Simulation summary

compound; symmetry; theory; result
AgMoO6Sr2; C2/m; r2SCAN; mean Sr–neighbor distance (5 nearest neighbors) 2.547 Å
IrO6Sr3; C2/m; HSE06; mean Sr–neighbor distance (5 nearest neighbors) 2.509 Å
SrCaWO5; P1; r2SCAN; mean Sr–neighbor distance (5 nearest neighbors) 2.459 Å
As4Ca2In2Sr; C2/m; HSE06; "mean Sr–neighbor distance (5 nearest neighbors) 3.174 Å; mean Ca–neighbor distance (5 nearest neighbors) 3.014 Å"